Calculated properties

| crystal | symmetry | case | functional | calculated band gap [eV] | experiment |
|---|---|---|---|---|---|
| Nb16F | P4/mmm | no spin | r²SCAN | 0.00 | - |
| rhombohedral Al4C3 | - | no spin | r²SCAN | 1.70 | Al4C3 (R-3m): band gap 3.0 eV (approximate value) |
| AgGa5Se8 | P-42m, #111 | - | HSE | 1.48 | - |
| tetragonal O4Pb3 | - | - | HSE | 2.09 | band gap 2.14 eV (red lead) |
| Ga8SbP7 | F-43m | - | HSE | 1.55 | - |
| ZrRuH3 | Cmcm | - | HSE | 0.00 | - |
| NiO24Pb7Ti8 | Pm, #6 | - | B3LYP | 3.74 | - |
| antiperovskite Sc3InB | Pm-3m | - | r²SCAN | 0.00 | - |
| AlFeO6Sr2 | P4/mmm, #123 | - | HSE | 0.00 | - |
| Pb4Zr3TiO12 | Pm | - | HSE | 3.92 | - |
| GaO4V | P2/c, #13 | - | HSE | 2.92 | - |
| Hg8Zn7VO16 | C2/m | - | r2SCANh | 1.09 | - |